First-principles data

Task: estimate the revPBE result for cubic LuPd3 (space group Pm-3m) (remark: doubtful).
Answer: N(E) within ~0.2 eV of E_F 0.556 states/eV per atom